* oxygen-vacancy–nitrogen complex near the interface of m-HfO$_{2}$(001) grown on a-SiO$_{2}$, defect depth 5.9 Å from interface 1, host m-HfO$_{2}$: r²SCAN (remark: one site in one model; a metastable level in HSE06; the same calculation in HSE06 missed its lab check) E$_{t}$ − E$_{V}$ (+1/0, m-HfO$_{2}$) 1.18 eV, E$_{t}$ − E$_{V}$ (0/-1, m-HfO$_{2}$) 1.37 eV